DFT results

compound  symmetry  functional  mean density of states in a window of roughly ±0.4 eV centred on E$_{F}$ [states/eV per atom]
rhombohedral PdNi$_{2}$Ge$_{4}$  R-3m  N12  0.369